CH4 adsorbed on amorphous Al2O3 with 7.2 F per nm², coverage 0.90 per nm², intact | rev-vdW-DF2//r2SCAN+rVV10 (remark: not checked against measurements; one small patch, and a learned potential made the glass; the surface is metastable, as it has a lower form) | E_ads (negative for stable adsorption) -0.22 eV
gaseous Co(CO)(NO)(N2), name: carbonyl(dinitrogen)(nitrosyl)cobalt | B2GP-PLYP-D3(BJ)//ωB97X-D3(BJ) (remark: not checked against measurements) | first adiabatic ionization energy 7.06 eV | EA_v 0.78 eV
elementary step *Al(N(CH3)3) → *Al + *N(CH3)3 over W(110) | optB88-vdW//rev-vdW-DF2 (remark: the same calculation in rev-vdW-DF2 missed its lab check; the barrier may be too low, as DFT didn't follow the whole path) | Ea from the adsorbed reactant 0.98 eV
HfCl4 on hydroxylated bixbyite Y2O3(111) with 3.1 bridging OH per nm², coverage 0.52 per nm², reacted: split into HfCl3 (on O and Y) and Cl (on Y), 1 Hf-Cl bond opened | rev-vdW-DF2//r2SCAN+rVV10 (remark: not checked against measurements; other products may be lower) | reaction energy for chemisorption from the gas, with reaction at the surface (negative = exothermic) -4.74 eV
surface step cyclo[CH(SiH3)CHCHCHCH]* → (Cp)* + SiH3* on the Si-terminated C54-TiSi2(111) surface | RPBE//rev-vdW-DF2 (remark: not checked against measurements; the surface itself rearranges) | ΔEr (each adsorbed species calculated separately) -0.37 eV
gas-phase reaction Sc(nacnac)3 → Sc(nacnac)2 + nacnac, nacnac: N,N'-dimethyl-2,4-pentanediiminato | a collision-limit estimate on PBE0-D3(BJ) (remark: not checked against measurements; the functionals disagree widely) | log10(k∞,max/s⁻¹) at 200 °C -19.8 | log10(k∞,max/s⁻¹) at 300 °C -12.5 | log10(k∞,max/s⁻¹) at 400 °C -7.3
one Co atom on free-standing graphene with a divacancy, at the transition state for passing through | r2SCAN+rVV10 | out-of-plane distance from the centre plane of the sheet 0.51 Å | atoms-in-molecules (AIM) charge on Co 0.87 e | nearest-neighbor Co–C distance 1.92 Å | E_def of the sheet 2.47 eV
hydroxylated monoclinic HfO2(-111) (2.3 terminal OH nm⁻², 2.3 bridging OH nm⁻²), etch step *Hf + *OH + HF(g) + H2O(g) → *Hf-F + H2O(g) + H2O(g) (HF turning OH into H2O, with H2O as the proton's relay), lateral cell area of 1.31 nm² | r2SCAN+rVV10 (remark: not checked against measurements; a better way to the gas may need less; no saddle was found; the barrier from the intact adsorbed state is unknown) | effective barrier including desorption, defined as the largest rise from any state to a later state 2.56 eV
Ti in place of Ga at the 180° domain wall on (10-10) in wurtzite GaN, the zigzag inversion boundary IDB*, charge +1, one defect per 99 Å² of wall, wall moving held flat | HSE06 on r2SCAN+rVV10 geometries (remark: not checked against measurements) | ΔE‡ for motion of the undefected domain wall, same area of wall 3.425 eV
H loss from SiHN(C(CH3)(NCH(CH3)2))(CH(CH3)2)* on Co(0001) to give SiN(C(CH3)(NCH(CH3)2))(CH(CH3)2)* and H* | r2SCAN+rVV10//rev-vdW-DF2 (remark: the same calculation in rev-vdW-DF2 missed its lab check; its magnetic state may differ from rev-vdW-DF2's) | Ea from the adsorbed reactant 0.71 eV
α-cristobalite SiO2(101) with 4.9 single silanols per nm², N atom (in C4H12NSi; bonded to H, C and Si; accepting an H bond from O, donating an H bond to O) of the adsorbed product of the step O-H* + SiH2(NHtBu)2 → O-SiH2(NHtBu)* + tBuNH2, coverage 0.61 per nm² | HSE06 ΔSCF on r2SCAN+rVV10 geometries (remark: its lab check passed, but had no case like this; the product may have lower forms) | N 1s XPS peak position on a binding-energy scale zeroed at the adsorbate-free surface's vacuum level and calibrated with one measured line 404.08 eV
substitutional O at a top-layer Co site of the Co/Si-terminated CoSi2(110) surface, O displaced from the lattice site after relaxation | r2SCAN+rVV10 on rescaled rev-vdW-DF2 geometries (remark: the same calculation in rev-vdW-DF2 missed its lab check on pure metals) | energy of substituting oxygen from gaseous H2O less H2 for cobalt, with the removed atom going to ferromagnetic solid cobalt 0.04 eV | seg. energy (ref. like site at depth 3.8 Å, negative favors this site) -1.76 eV
the aqueous cleavage of the Si-Si bond of Si(GeH3)2(OH)-SiH3 (a cluster model of SiGe) by OH⁻, 3 further explicit waters, etchant at 1 mol/L, associative path | LC-ωPBE-D3(BJ)/SMD//B3LYP-D4 (remark: this method missed its lab check) | G_rel of the reactant complex (RC) at 25 °C, with the infinitely separated reactants set to zero -10.9 kJ/mol | ΔG‡(TS1) vs. separated reactants (Si–O formation, 25 °C) 51.4 kJ/mol | G(first intermediate, adduct) − G(separated reactants) at 25 °C 18.4 kJ/mol | G(TS2) − G(separated reactants) for the Si–Si bond-breaking step at 25 °C 38.9 kJ/mol | second-intermediate free energy referenced to the free reactants (bond broken, entering group bonded to the centre, 25 °C) 25.8 kJ/mol | ΔG‡ for H transfer via TS3 measured from the separated reactants at 25 °C 23.7 kJ/mol
sinoite (Si2N2O), interstitial hydrogen atom, N↑ − N↓ equivalent to 1 μB at q = 0 and 0 μB at q = -1 | HSE06 (remark: one charge is never the lowest (negative U); such values missed their lab check) | Franck–Condon shift dFC in charge state 0, from the geometry of charge state -1 2.30 eV | Franck–Condon shift dFC in charge state -1, from the geometry of charge state 0 2.45 eV
gaseous MoO2Br, name: bromodioxomolybdenum | ωB97X-D3(BJ) | harmonic frequency 1 of 6 (lowest to highest) 108 cm^-1 | harmonic frequency 2 of 6 (lowest to highest) 150 cm^-1 | harmonic frequency 3 of 6 (lowest to highest) 271 cm^-1 | harmonic frequency 4 of 6 (lowest to highest) 390 cm^-1 | harmonic frequency 5 of 6 (lowest to highest) 1032 cm^-1 | harmonic frequency 6 of 6 (lowest to highest) 1088 cm^-1
w-AlN, germanium atom occupying a nitrogen lattice site, charge +1, spin 1, about Cs symmetry, nucleus: N with 4 Al at 1.87 to 1.91 Å, 3.14 Å from the atom with the most spin, mean of 2 alike | HSE06 | PAW-sphere p spin population of the atom 0.052 electrons
a-InGaZnO (In:Ga:Zn = 3:1:2), O atom (bonded to 2 In and 1 Ga; to 2 In, 1 Ga and 1 Zn without the defect; 3.48 Å from the defect) at an O vacancy (charge +2; the missing O was bonded to 1 In, 1 Ga and 2 Zn; nearest metals Zn at 2.0 Å, Zn at 2.3 Å, In at 2.6 Å, Ga at 2.6 Å and In at 3.3 Å) | HSE06 on r2SCAN geometries (remark: such values missed their lab check; a learned potential made the glass) | ¹⁷O C_Q 5.20 MHz
clean Mo(110) surface, reaction MoO2Cl2 → MoO2Cl* + Cl* at a full inhibitor layer of ethanethiol (bound by EtSH → C2H5S* + ½ H2; 5.9 per nm²), lateral cell area: 1.54 nm² | optB88-vdW//r2SCAN+rVV10 (remark: not checked against measurements) | reaction energy with the products still adsorbed, referenced to the separated reactants -1.98 eV
Al [Fm-3m], (775) surface, unreconstructed, vicinal to (111) | LDA on rescaled PBEsol geometries (remark: not checked against measurements) | work function φ 4.22 eV; vs measured: Al (Fm-3m): work function = 4.24 eV (298 K, contact potential difference)
gas-phase oxidative addition CuCp + H2 → CuH2Cp | ωB97X-D3(BJ) | atomic charge of Cu in the first reactant from Hirshfeld population analysis 0.42 e | d(H–H) of the reacting bond in the second reactant 0.76 Å | Mayer bond order of the reacting H–H bond in the second reactant 1.00
NiSi [Pnma], molybdenum atom occupying a nickel lattice site | r2SCAN (remark: not checked against measurements) | E_f − E_f,min for Mo sites, Ni-rich limit bounded by zero native defect formation energy 0.00 eV | E_f − E_f,min for Mo sites, Si-rich limit bounded by zero native defect formation energy 0.00 eV | relative formation energy of Mo (most stable site = 0) at chemical potentials midway between the two limits 0.00 eV
bare Ru(0001), reaction HfCp(NMe2)3 → C11H22HfN3* + H* (by C-H scission; HfCp(NMe2)3 = (cyclopentadienyl)tris(dimethylamido)hafnium) at a full inhibitor layer of 3-hexyne (bound by hexyne → C6H9* + ½ H2; 3.2 per nm²), 1.57 nm² cell, gas at 10 Pa | transition-state theory on r2SCAN+rVV10 (remark: not checked against measurements; with estimated vibrations) | Arrhenius activation energy for reaction from the adsorbed state (250 °C) 1.64 eV | log10 of the first-order pre-exponential factor for reaction of the adsorbed species in s⁻¹ at 250 °C 8.4 | base-10 logarithm of the unimolecular rate constant from the adsorbed state in s⁻¹ at 250 °C -7.5 | log10 of the reactive uptake coefficient at 250 °C -19.4
the gas-phase protolysis RhF6 + N2H4 → Rh(NH2NH)F5 + HF | PW6B95-D3(BJ)//ωB97X-D3(BJ) (remark: the same calculation in ωB97M-V missed its lab check on activation energies) | quartet-path enthalpy barrier at 298 K measured from the separated reactants -185.3 kJ/mol
amorphous InGaZnO4 of low density (5.24 g/cm³), O atom (bonded to 1 In and 3 Zn; to 2 In and 2 Zn without the defect; 3.87 Å from the defect) at an O vacancy (charge 0; the missing O was bonded to 1 In, 1 Ga and 1 Zn; nearest metals Ga at 1.4 Å, Zn at 1.8 Å, In at 2.2 Å, Zn at 3.0 Å and In at 3.5 Å) | r2SCAN (remark: such values missed their lab check; a learned potential made the glass) | ¹⁷O C_Q -2.74 MHz | ηQ 0.62